Calculated properties

PBEsol predicts that Ti3RhCo2 [P4/mmm] has a density of states within about 0.4 eV of the Fermi energy of 1.202 states/eV per atom and a spin polarization P close to the Fermi level of 2.51 %. LDA predicts that Al2PN [P-4m2] has a density of states within about 0.4 eV of the Fermi energy of 0.138 states/eV per atom and an E_mix (ref. AlP and AlN, both F-43m) of 293.6 meV/atom.